Calculations on ordered In0.5Al0.5YN2 [#156] (+0.5% biaxial strain in the (0001) plane) with HSE06@PBE yield a theoretical lowest direct bandgap of 2.067 eV.
With HSEsol, we obtain for cubic GeTiO3 a theoretical lowest direct bandgap of 3.107 eV.
With PW91, we obtain for ordered CdSe0.25Te0.75 [#8] (+2.4% biaxial strain in the (100) plane, other dimensions held) a theoretical lowest direct bandgap of 0.357 eV.
Calculations on GeSi2O6 [#5] (+1% biaxial strain in the (001) plane) with SCAN yield a theoretical lowest direct bandgap of 5.324 eV.
With PBE0@PBE, we obtain for γ-P3N5 (-1.2% biaxial strain in the (001) plane) a theoretical lowest direct bandgap of 5.483 eV.
Calculations on ordered AlP0.5As0.5 [#160] with HSE06 yield a theoretical lowest direct bandgap of 2.979 eV.
Calculations on cubic CsSnI3 with B3PW91 yield a theoretical lowest direct bandgap of 0.833 eV.
With HSE06@PBE, we obtain for NaHS [#11] a theoretical lowest direct bandgap of 4.348 eV.
With HSE06, we obtain for an atomically thin sheet of GeSe (+3% biaxial strain in its plane) a theoretical lowest direct bandgap of 1.794 eV.
Calculations on rhombohedral Al4C3 [R-3m] (+3% biaxial strain in the (0001) plane, other dimensions held) with LDA yield a theoretical lowest direct bandgap of 2.064 eV.
Calculations on AlB2N3 [Fmm2] (at 1.5 GPa) with HSE06@PBE yield a theoretical lowest direct bandgap of 3.632 eV.
Calculations on CdPbSSe [#160] (+2% biaxial strain in the (10-10) plane, other dimensions held) with GGA-PBEsol yield a theoretical lowest direct bandgap of 0.840 eV.
Calculations on SnHf2N4 [#74] (on the lattice of SnGe2N4) with PBE0@PBE yield a theoretical lowest direct bandgap of 3.864 eV.
With HSE06@PBE, we obtain for CuPt-ordered InAlP2 [R3m] (-4.5% biaxial strain in the (0001) plane, other dimensions held) a theoretical lowest direct bandgap of 2.401 eV. In the lab, Al0.5In0.5P (alloy, F-43m) shows a smallest direct gap of 2.61 eV (film, 6e+17 carriers per cm³, p-type cladding layer in laser structure, photoreflectance).
With HSE06@PBE, we obtain for In2AlN3 [#36] (at 10 GPa) a theoretical lowest direct bandgap of 1.724 eV.
With LDA, we obtain for Ba2MgF6 [P-3m1] a theoretical lowest direct bandgap of 5.209 eV.